First-principles data

- PbHfO3 (space group R-3): HSE06+D3 formation energy per atom -2.6 eV/atom
- Pd$_{2}$LaO$_{4}$ (space group No. 88): r2SCAN meta-GGA formation energy per atom -1.8 eV/atom
- Sn$_{2}$Co$_{21}$B$_{6}$ (space group No. 225): r2SCAN meta-GGA formation energy per atom -0.1 eV/atom
- Nd3N2Cl (space group P63/mmc): vdW-DF3-opt2 formation energy per atom -1.7 eV/atom
- Sc$_{5}$Sb$_{3}$Te$_{2}$ (space group No. 71): r2SCAN+rVV10 formation energy per atom -1.2 eV/atom
- InAlN2 (space group Pna21): r2SCAN meta-GGA formation energy per atom -0.9 eV/atom
- AlTe (space group No. 187): r2SCAN meta-GGA formation energy per atom -0.5 eV/atom
- TlCuAs (space group No. 129): r2SCAN meta-GGA formation energy per atom 0.0 eV/atom
- zinc-blende InP (space group F-43m): r2SCAN+rVV10 formation energy per atom -0.4 eV/atom [experimental value: formation enthalpy = -88.7 kJ/mol (298 K)]
- MgTb$_{2}$S$_{4}$ (space group No. 227): r2SCAN meta-GGA formation energy per atom -2.2 eV/atom
- Ni$_{5}$SiB (space group No. 123): r2SCAN meta-GGA formation energy per atom -0.3 eV/atom
- AgNaO (space group No. 139): HSE06 hybrid DFT formation energy per atom -0.8 eV/atom
- Cs$_{2}$GeF$_{6}$ (space group No. 225): HSE06 hybrid DFT formation energy per atom -2.9 eV/atom
- GaIrSc$_{2}$ (space group No. 225): r2SCAN meta-GGA formation energy per atom -0.9 eV/atom
- Al$_{2}$In$_{4}$Sr$_{3}$ (space group No. 8): r2SCAN meta-GGA formation energy per atom -0.5 eV/atom
- CoZn$_{2}$SiO$_{5}$ (space group No. 12): r2SCAN+U formation energy per atom -2.0 eV/atom
- CuY$_{2}$TlS$_{4}$ (space group No. 63): HSE06 hybrid DFT formation energy per atom -1.6 eV/atom
- MoNb$_{3}$Te$_{8}$ (space group No. 6): optB86b-vdW formation energy per atom -0.4 eV/atom
- AlNi$_{2}$P (space group No. 14): DFT (PBEsol) formation energy per atom -0.6 eV/atom
- MgBi$_{2}$Te$_{4}$ (space group No. 166): r2SCAN+rVV10 formation energy per atom -0.5 eV/atom
- PtCs$_{2}$C$_{2}$ (space group No. 164): HSE06 hybrid DFT formation energy per atom -0.1 eV/atom
- Zn3BeSe4 (space group P-43m): r2SCAN+rVV10 formation energy per atom -0.8 eV/atom
- Fe$_{2}$Cu$_{3}$CaSb$_{2}$O$_{12}$ (space group No. 201): r2SCAN+U+rVV10 formation energy per atom -1.6 eV/atom
- HgAg$_{2}$GeTe$_{4}$ (space group No. 121): r2SCAN+rVV10 formation energy per atom -0.1 eV/atom
- antipolar orthorhombic ZrO$_{2}$: HSE06+D3 formation energy per atom -3.6 eV/atom [experimental value: ZrO2 (baddeleyite, P21/c): formation enthalpy = -1097.5 kJ/mol (298.15 K)]
- hexagonal La$_{2}$O$_{3}$ (space group No. 164): r2SCANh formation energy per atom -3.7 eV/atom [experimental value: formation enthalpy = -1793.7 kJ/mol (A-type hexagonal)]
- Ta3Te2 (space group I4/mmm): r2SCAN+rVV10 formation energy per atom -0.3 eV/atom
- Ga$_{2}$SiS (space group No. 122): r2SCAN meta-GGA formation energy per atom -0.3 eV/atom
- GaPdBa (space group No. 62): r2SCAN meta-GGA formation energy per atom -0.6 eV/atom
- Sr3GaN3 (space group P63/m): r2SCAN meta-GGA formation energy per atom -0.8 eV/atom
- TaY$_{6}$O$_{12}$ (space group No. 148): r2SCAN+rVV10 formation energy per atom -3.7 eV/atom
- Y$_{2}$SbTe (space group No. 166): r2SCAN meta-GGA formation energy per atom -1.5 eV/atom